Calculated properties

crystal & space group & method & result \\
\hline
Zn$_{3}$Cs$_{4}$F$_{10}$ & Cmce & DFT (r2SCAN) & nearest neighbours (Zn–F) 1.93 Å; nearest neighbours (Cs–F) 2.94 Å \\
SnGaF$_{5}$ & C2/c & DFT (r2SCAN) & nearest neighbours (Ga–F) 1.86 Å; nearest neighbours (Sn–F) 2.14 Å \\
Fe$_{9}$Ge & C2/m & DFT (r2SCAN) & nearest neighbours (Fe–Fe) 2.45 Å; nearest neighbours (Fe–Ge) 2.49 Å \\
Na10CaSn12 & I-43m & DFT (r2SCAN) & nearest neighbours (Sn–Sn) 2.89 Å; nearest neighbours (Na–Sn) 3.22 Å; nearest neighbours (Ca–Sn) 3.44 Å \\
Pt$_{4}$RhNi$_{5}$ & P4/mmm & DFT (r2SCAN) & nearest neighbours (Ni–Rh) 2.58 Å; nearest neighbours (Ni–Pt) 2.61 Å \\
AgCuS & Fddd & DFT (r2SCAN) & nearest neighbours (Cu–S) 2.15 Å; nearest neighbours (Ag–S) 2.64 Å \\
ordered TlIn$_{1.5}$Ga$_{0.5}$I$_{3}$ & C2/m & r²SCAN+rVV10 & nearest neighbours (Ga–I) 3.26 Å; nearest neighbours (In–I) 3.39 Å; nearest neighbours (Tl–I) 3.43 Å \\
UPb$_{2}$Li$_{2}$S$_{6}$ & C2/m & r²SCAN+rVV10 & nearest neighbours (U–S) 2.52 Å; nearest neighbours (Li–S) 2.53 Å; nearest neighbours (Pb–S) 2.83 Å \\
RhNbTa$_{14}$ & Cmmm & DFT (r2SCAN) & nearest neighbours (Ta–Nb) 2.80 Å; nearest neighbours (Ta–Rh) 2.80 Å; nearest neighbours (Ta–Ta) 2.83 Å \\
GaAg$_{2}$La$_{2}$ & C2/m & DFT (r2SCAN) & nearest neighbours (Ag–Ga) 2.65 Å; nearest neighbours (La–Ag) 3.19 Å \\
InZn$_{2}$MgLa & I$\bar{4}$m2 & DFT (r2SCAN) & nearest neighbours (Zn–Zn) 2.43 Å; nearest neighbours (Mg–Zn) 2.76 Å; nearest neighbours (Zn–In) 2.76 Å; nearest neighbours (La–Zn) 3.36 Å \\
PuK$_{2}$Rb$_{3}$O$_{6}$ & C2/m & r²SCAN+U & nearest neighbours (Pu–O) 2.02 Å; nearest neighbours (K–O) 2.73 Å; nearest neighbours (Rb–O) 2.77 Å \\